formula; space group; theory; net moment [μB/atom]
Pt9In2Bi; P4/mmm; r2SCAN; 0.00
SrYScTe4; Pnma; r²SCAN+rVV10; 0.00
Th2MnC4; Ibam; r2SCAN; 0.00
Ca3GaAs3; Pnma; r²SCAN+rVV10; 0.00
lautite (CuAsS); Pnma; r²SCAN+rVV10; 0.00
half-Heusler YPtSb; -; PBEsol; 0.00
GaGe2Sb; I-42d; r²SCAN+rVV10; 0.00
Mg2V4O9; C2/c; r²SCAN+U; 0.00